DFT results

compound	space group	theory	volume [Å³ per atom]
hexagonal CrH	P63/mmc, no. 194	optB88-vdW	6.7